Simulation summary

We ran DFT-PBEsol on vacancy-compensated Be-doped Pca2₁ HfO$_2$, Be on 3.12% of cation sites and vacancies on 1.56% of O sites ((111)-oriented film at 0% epitaxial strain, biaxial, one Hf$_{31}$BeO$_{63}$ special quasirandom structure, uniform switching through the t-phase) (remark: not checked against measurements; the tetragonal structure is distorted) and found that its ferroelectric switching energy barrier is 53.3 meV per formula unit, its energy of the polarization-reversed state with respect to the starting state, for a fixed dopant arrangement is 4.4 meV per formula unit and its spontaneous polarisation along c, taken as half the switched charge is 50.6 μC/cm².
We ran binary-encounter-Bethe (BEB) theory on G0W0 levels//ωB97X-D3(BJ) on gaseous TeHCl (name: chlorohydridotellurium) (remark: not checked against measurements) and found that its electron-impact total ionization cross section (TICS) at 10 eV is 0.340 Å², its electron-impact total ionization cross section (TICS) at 12 eV is 0.941 Å², its electron-impact total ionization cross section (TICS) at 15 eV is 2.48 Å², its electron-impact total ionization cross section (TICS) at 20 eV is 4.84 Å², its electron-impact total ionization cross section (TICS) at 30 eV is 7.66 Å² and its electron-impact total ionization cross section (TICS) at 50 eV is 9.33 Å².
When Zn-site-doped ZnTe (F-43m) with 5.6×10²⁰ Cu atoms per cm³ (3.12% of that sublattice) (periodically arranged neutral dopants, cell fixed to the undoped r2SCAN+rVV10 one) is calculated with DFT-r2SCAN (remark: not checked against measurements), the mean Δa/a$_0$ (free cell) is -0.165 %, the lattice strain Δa/a$_0$ normalised by the number of dopant atoms per unit volume is -2.97 Å3 and the calculated E$_g$(strained) − E$_g$(unstrained) for the dopant-induced lattice strain alone is 0.025 eV.
We ran r2SCAN with HSE06 band edges on a nickel substitutional on zinc in ordered Mg$_{0.25}$Zn$_{0.75}$Se in P-43m, no. 215 (alloy with ordered site occupancies) (remark: this method missed its lab check) and found that its q$_{max}$ (stable charge states) is 1 e and its minimum stable charge q$_{min}$ is -1 e.
We ran HSE06 on r2SCAN geometries on an O atom (bonded to 1 In and 2 Ga; 3.01 Å from the defect) at interstitial H (charge +1; as a hydroxyl; nearest metals Ga at 2.4 Å, Ga at 2.5 Å, In at 2.6 Å, Ga at 2.9 Å and In at 3.3 Å) in amorphous In-Ga-O with In:Ga = 1:2 (remark: such values missed their lab check; a learned potential made the glass; includes a lasting rearrangement of the glass) and found that its ¹⁷O quadrupolar coupling constant C_Q is 5.25 MHz.
When a pair made of a silver substitutional on zinc and the zinc vacancy in wurtzite zinc monoxide in P6$_3$mc, no. 186 (charge 0, spin 1/2, about Cs symmetry, nucleus: Zn with 4 O at 1.96 to 1.98 Å, 4.39 Å from the atom with the most spin, mean of 2 alike) is calculated with r2SCAN on HSE06 geometries (remark: the isotropic part lacks core polarization), the isotropic hyperfine coupling constant of ⁶⁷Zn is -3.01 MHz and the axial hyperfine parameter b(⁶⁷Zn) (where A∥ = a + 2b) is 0.36 MHz.
We ran rev-vdW-DF2 on CCHCHCHCC* + O* → CCCHCHCC* + OH* on Rh(100) and found that its breaking C-H bond distance at the TS is 1.50 Å, its d(H–O) at the transition state for the incipient bond is 1.24 Å, its absolute value of the transition-state imaginary frequency, frozen slab is 1683 cm^-1, its net atomic Bader charges summed over the adsorbate in the transition state is -1.49 e and its ZPVE correction to the forward barrier height is -0.16 eV.
We ran r2SCAN+rVV10 on the reaction Si-O + CH3OH → Si-OCH3 + H-O of one molecule with one Si-O bond in Si$_{32}$C$_{16}$O$_{48}$H$_{32}$ model of organosilicate glass (SiCOH) in which one bridge in four is CH$_2$ (single site chosen for low product energy, bond length: 1.64 Å, attacked Si coordination: 3 O + 1 C, leaving O coordination: 2 Si, bond angle at that O: 135°) (remark: this method missed its lab check on reaction energies; the glass is a bond-switching model) and found that its reaction free energy (25 °C, 1 bar of each gas) is 0.30 eV, its reaction free energy (400 °C, 1 bar of each gas) is 0.94 eV and its reaction free energy (900 °C, 1 bar of each gas) is 1.74 eV.
When a zirconium substitutional on aluminum in wurtzite aluminium nitride in P6$_3$mc, no. 186 (charge state -1, 2 unpaired electrons, free-carrier scattering neglected, defect concentration 1 × 10²⁰ cm⁻³) is calculated with PBEsol (partly with r2SCAN force constants) + T-matrix and Boltzmann transport (remark: the same calculation in r2SCAN missed its lab check on dopants that give free carriers; leaves out scattering by the defect's spin or reorientation; from a small supercell, whose images affect the defect strongly), the average defect scattering rate of 2 THz phonons from mass contrast alone is 0.98 ns⁻¹, the average defect scattering rate of 3 THz phonons from mass contrast alone is 7.7 ns⁻¹, the average defect scattering rate of 4 THz phonons from mass contrast alone is 53 ns⁻¹, the average defect scattering rate of 6 THz phonons from mass contrast alone is 150 ns⁻¹, the average defect scattering rate of 8 THz phonons from mass contrast alone is 63 ns⁻¹ and the average defect scattering rate of 12 THz phonons from mass contrast alone is 58 ns⁻¹.
We ran DFT-r2SCAN on a Ga atom (neighbours O at 1.82, 1.83 and 1.84 Å; H at 1.70 Å; nearest metal Zn at 3.03 Å; 1.7 Å from the defect) at an O vacancy holding one H (charge 0; as H on metal; the missing O was bonded to 2 Ga and 1 Zn; nearest metals Zn at 1.6 Å, Ga at 1.9 Å, Ga at 2.1 Å, Zn at 3.1 Å and Zn at 3.5 Å) in amorphous Ga-Zn-O with Ga:Zn = 1:2 (remark: not checked against measurements; a learned potential made the glass; this method's Ga and In couplings were 30 to 70% too small in two measured radicals; the isotropic part lacks core polarization; this form is never the stable one in HSE06) and found that its isotropic ⁶⁹Ga hyperfine interaction A$_{iso}$ is 118 MHz, its ⁶⁹Ga hyperfine tensor principal component with the smallest absolute value is 110 MHz, its ⁶⁹Ga hyperfine principal value (intermediate in magnitude) is 111 MHz and its ⁶⁹Ga hyperfine principal value (largest in magnitude) is 134 MHz.
When thermal ALD of Ir on Ir(100) from Ir(cod)Cp, then NH3 (doses: 10 Pa for 2 s then 100 Pa for 10 s, with 5 s purges, cod: 1,5-cyclooctadiene) is calculated with a mean-field microkinetic model on optB88-vdW//rev-vdW-DF2 (worse than guessing on published processes) (remark: this model missed its lab check; the model has no sink for the precursor's carbon, so any that stays limits growth; no growth of Ir, with solid C favoured; that may be false, as this functional puts deposition too far uphill), the net per-cycle Ir growth at 100 °C is 0.00 atoms/nm², the net per-cycle Ir growth at 200 °C is 0.00 atoms/nm² and the net per-cycle Ir growth at 300 °C is 0.00 atoms/nm².
When a Ga atom (bonded to 4 O; 3.52 Å from the defect) at interstitial H (charge -1; as a hydroxyl; nearest metals Ga at 2.3 Å, Zn at 2.4 Å, Ga at 2.5 Å, Ga at 2.5 Å and Zn at 2.7 Å) in amorphous Ga-Zn-O with Ga:Zn = 2:1 is calculated with DFT-r2SCAN (remark: such values missed their lab check; a learned potential made the glass; metals trap two of the electrons; includes a lasting rearrangement of the glass), the nuclear quadrupole coupling constant C_Q of ⁷¹Ga is 12.8 MHz and the electric field gradient asymmetry parameter is 0.61.
When vacancy-mediated migration of rhodium in ditantalum carbide in P-3m1, no. 164 (substitutional on the Ta site, paired with V_Ta) is calculated with optB86b-vdW on r2SCAN geometries (remark: the same calculation in r2SCAN missed its lab check), the activation energy for diffusion with a frozen-in vacancy concentration is 2.52 eV.
We ran r2SCAN on HSE06 geometries on a pair made of a scandium substitutional on silicon and a vanadium substitutional on silicon in 4H-carborundum (4H polytype, charge +1, spin 1/2, on the quasi-cubic site of Si and the quasi-cubic site of Si, about C1 symmetry, nucleus: C with 3 Si at 1.86 to 1.88 Å and 1 Sc at 2.17 Å, with the most spin) and found that its site spin magnetisation (Voronoi-cell integration) is 0.509 electrons.
When the band of the symmetric N-H stretch of weakly hydrogen-bonded NH2 bonded to Hf and Si (2 modes per cell) at the reacting site after the step N-H* + N-Hf(NH2)3* → (N)2Hf(NH2)2* + NH3 (earlier: HfCl4 binds at N-H and loses Cl as HCl, then NH3 replaces the grafted group's Cl with NH2, releasing HCl (three times)) on β-Si$_3$N$_4$(0001) surface terminated with 6.0 NH$_2$ and 6.0 NH per nm² (in-plane cell area of 1.5 nm²) is calculated with rev-vdW-DF2 (remark: the product may have lower forms), the average interatomic distance in the bonds that stretch is 1.028 Å.
When H at an interstitial site in amorphous In-Ga oxide (In:Ga = 1:1 at. ratio) is calculated with HISS + transition-state theory with r2SCAN prefactors (remark: a learned potential made the glass; the activation energy is too high, to judge by measurements), the standard deviation over samples of the activation energy of the defect's diffusivity at charge +1, 100 to 400 °C is 0.19 eV.
We ran DFT-r2SCAN on an O atom (bonded to 1 In, 1 Ga and 2 Zn; 2.70 Å from the defect) at an O vacancy holding one H (charge +1; as H on metal; the missing O was bonded to 3 In and 1 Zn; nearest metals In at 2.0 Å, Zn at 2.3 Å, In at 2.4 Å, In at 2.5 Å and Zn at 2.8 Å) in amorphous In-Ga-Zn oxide (In:Ga:Zn = 2:1:3) (remark: such values missed their lab check; a learned potential made the glass) and found that its ¹⁷O quadrupolar coupling constant C_Q is 1.96 MHz and its electric field gradient asymmetry parameter is 0.88.
When a short-circuited Cu(111)/wurtzite ZnO(0001)/Cu(111) capacitor (8-cation-layer film, fcc Cu electrodes strained to the film's lattice, monodomain, sharp interfaces) is calculated with PBEsol on r2SCAN+rVV10 geometries (remark: the same calculation in HSE06 missed its lab check; sensitive to the k-mesh; a band edge is near the Fermi level in r2SCAN+rVV10, so carriers may spill into the film), the electron barrier Φ$_e$ at the interface with negative bound polarization charge is -0.53 eV, the electron SBH at the interface on the head side of the polarization vector is -0.12 eV, the Φ$_p$ (P pointing away from the interface) is 1.23 eV and the hole injection barrier at the electrode to which the polarization points is 0.82 eV.
We ran TASK on r2SCAN geometries on BP (F-43m) with 6.25% of the B atoms replaced by Mg (2.7×10²¹ cm⁻³) (neutral dopants in a periodic supercell, undoped r2SCAN lattice parameters, without SOC) (remark: not checked against measurements; the band is ill-defined at some k-points) and found that its fraction of spectral weight remaining in the unfolded band at the Fermi surface (FS) is 52 %, its projection of the band onto Mg atoms at the Fermi surface is 3.4 % and its band weight on replaced host atom (undoped, at FS) is 2.6 %.
We ran DFT-PBEsol on the band of the Zn-O stretch of OH bonded to Zn (mixed with the Zn-O stretch of O bonded to Si and Zn; one mode per cell) at the reacting site before the step Zn-O-H* + HfCl4 → Zn-O-HfCl3* + HCl (earlier: ZnMe2 binds at O-H and loses Me as CH4, then H2O replaces the grafted group's Me with OH, releasing CH4) on α-cristobalite SiO2(101) with 4.9 single silanols per nm² (1.6 nm² cell) and found that its average interatomic distance in the bonds that stretch is 1.808 Å.
We ran HSE06 ΔSCF on r2SCAN+rVV10 geometries on a Cl atom (in Cl5W; bonded to W, and to Al of the surface; Cl-W 2.53 Å, Cl-surface Al 2.29 Å) of reacted WCl6 (split into Cl5OW (with O from the slab, on Al) and Cl (on Al)) on bare α-Al2O3(0001) (coverage 0.73 per nm²) (remark: its lab check passed, but had no case like this; other products may be lower) and found that its BE(Cl 2p3/2) relative to E$_{vac}$ of the surface prior to adsorption (single-line experimental calibration) is 204.84 eV.
When the reaction Al(N(CH3)2)3* → Al(N(CH3)2)2* + N(CH3)2* on Al/Ni-terminated NiAl(110) precovered with 4.3 N(CH3)2 per nm² (1.64 nm² cell) is calculated with harmonic transition-state theory on r2SCAN+rVV10//rev-vdW-DF2 (remark: the same calculation in rev-vdW-DF2 missed its lab check on clean surfaces' barriers; the barrier may be far too high, as the path may not begin at the reactant's lowest pose; the saddle has no imaginary mode on a rigid slab; the layer rearranges into a higher form than its reference, and a lower one may exist; the search may have missed a lower arrangement of the layer; may be too fast, as any rise to the separated fragments isn't counted), the log10 k$_f$(200 °C) in s⁻¹ is -16.0, the log10 k$_f$(300 °C) in s⁻¹ is -11.9, the log10 k$_f$(400 °C) in s⁻¹ is -8.9 and the log10 γ (reaction probability per gas-phase collision with the surface, no blocking by the layer, 300 °C) is -23.1.
When an ordered monolayer of the carboxylic acid C7HF5O2 (R-COOH → RCOO* + ½ H2, R = pentafluorophenyl) on bare Al(111) surface (surface density 3.63 molecules per nm², 2 in each cell) is calculated with rev-vdW-DF2 (remark: this kind of calculation missed its lab check), the coating thickness t (highest atom of the surface before coating to highest atom of the monolayer, H ignored) is 8.3 Å.
We ran DFT-HSE06 on a pair made of a germanium substitutional on yttrium and a silicon substitutional on yttrium in cubic yttrium sesquioxide in Ia-3, no. 206 (charge +1, spin 1/2, on the Y site with 6 O at a mean 2.28 Å and the Y site with 6 O at a mean 2.28 Å, about C1 symmetry, nucleus: Y with 6 O at 2.25 to 2.37 Å, 3.79 Å from the atom with the most spin) (remark: this charge is never the stable one; the isotropic part lacks core polarization) and found that its smallest-magnitude principal value of the ⁸⁹Y hyperfine tensor is -6.22 MHz, its intermediate-magnitude principal value of the ⁸⁹Y hyperfine tensor is -6.27 MHz and its yttrium-89 principal hyperfine coupling of greatest magnitude is -8.62 MHz.
When the band of the bend of OH bonded to two Hf (the 3rd highest in wavenumber of 4 such; one mode per cell) at the reacting site after the step O-H* + SiCl4 → O-SiCl3* + HCl on HfO$_2$(-111) (monoclinic, hydroxylated, terminal OH 2.3/nm², bridging OH 2.3/nm²) (in-plane cell area of 1.3 nm²) is calculated with r2SCAN+rVV10 (remark: such values missed their lab check in r2SCAN+rVV10; the product may have lower forms; less sure, as it couples to atoms that were held), the harmonic vibrational frequency is 821 cm^-1 and the harmonic freq. (deuterated, H → D) is 599 cm^-1.
We ran LAK on r2SCAN geometries on an O atom (bonded to 4 In; 2.66 Å from the defect) at an O vacancy (charge 0; the missing O was bonded to 4 In; nearest metals In at 2.0 Å, In at 2.2 Å, In at 2.5 Å, In at 2.5 Å and In at 3.4 Å) in In$_2$O$_3$ in the amorphous state (remark: such values missed their lab check; a learned potential made the glass; it may ionize in a larger cell) and found that its ¹⁷O quadrupolar coupling constant C_Q is -1.64 MHz.
When MoO$_2$Br$_2$ on Mo(321) with 5.4 preadsorbed Al atoms per nm² (in-plane cell area 1.11 nm²) is calculated with rev-vdW-DF2 (remark: it may split as it lands), the longest intra-adsorbate Mo-O bond length is 2.10 Å.
When Ga vacancy (V_Ga) near the heterojunction of pseudomorphic Al$_{0.25}$Ga$_{0.75}$N with GaN(0001) (4.2 Å inside GaN from its N-polar (000-1) interface with Al$_{0.25}$Ga$_{0.75}$N (interface 2), bonded to 4 N) is calculated with DFT-HSE06 (remark: one site in one model), the total spin magnetic moment (q = -3) is 0.00 μB and the smallest N-N interatomic distance across the vacant site (charge state -3) is 3.49 Å.
When Ga_Si near the interface of the Si$_3$N$_4$-capped polar faces of GaN (interface 1 between GaN (Ga face, (0001)) and amorphous Si$_3$N$_4$, 1.7 Å into the Si$_3$N$_4$, 4 N nearest neighbours) is calculated with DFT-HSE06 (remark: one site in one model; shallow levels aren't counted), the thermodynamically stable charge state for E$_F$ at the GaN valence band maximum is 1 e and the lowest-energy charge state with the Fermi level at the GaN CBM is -1 e.
We ran r2SCAN ΔSCF on a pair made of antisite silicon on the hafnium sublattice and antisite silicon on the hafnium sublattice in hafnium(IV) silicate in I4$_1$/amd, no. 141 (charge 0, atom: O with 2 Si at 1.64 to 1.69 Å, 1.7 Å from the defect) (remark: such values missed their lab check) and found that its O 1s core-level binding energy shift from the defect-free crystal is 0.14 eV, its initial-state contribution to the O 1s core-level shift relative to the perfect crystal is -0.17 eV and its final-state contribution to the O 1s core-level shift relative to the perfect crystal is 0.31 eV.
When an SnS-type monolayer of SnSiSeTe (Si and Te above, Sn and Se below) (lowest form kept from a search in a 3×1 cell, on the polar form's lattice, space group P1) is calculated with r2SCAN+rVV10 (remark: not checked against measurements; the gap closes away from the polar form, so it's sensitive to the k-mesh; only roughly relaxed, and may have returned to the polar or another known form), the energy difference ΔE relative to the polar phase is 15.00 meV per 4-atom cell.
When a C vacancy (charge -2; 5.6 Å into the 4H-SiC from the interface; nearest its centre are Si at 1.2 Å, Si at 1.8 Å and Si at 1.8 Å) in a stack of SiO2 on 4H-SiC(1-100) is calculated with PBEsol on HSE06 geometries (remark: atoms' shifts narrowly missed their lab check; one small model of the interface), the defect-induced C 1s XPS binding energy shift in the initial-state approximation for the one atom of the higher-valued of 2 types located 3.0 Å from the center of the defect is -0.48 eV, the defect-induced chemical shift of the carbon 1s binding energy (initial state, one atom, lower-valued of 2 environments at 3.1 Å from the defect centre) is -0.98 eV, the defect-induced ΔE$_B$(C 1s) (initial state, averaged over 2 atoms 3.1 Å from the defect center, higher of 2 distinct values there) is -0.72 eV, the defect-induced chemical shift of the carbon 1s binding energy (initial state, one atom, lower-valued of 2 environments at 3.2 Å from the defect centre) is -1.09 eV, the defect-induced ΔE$_B$(C 1s) (initial state, averaged over 3 atoms 3.2 Å from the defect center, higher of 2 distinct values there) is -1.00 eV and the initial-state contribution to the defect-induced Si 2p binding-energy shift of an atom 3.5 Å from the defect's center is -0.62 eV.